First-principles data

r²SCAN predicts that VPd6Hg (P4/mmm) has a DOS(EF) of 0.61 per eV per atom.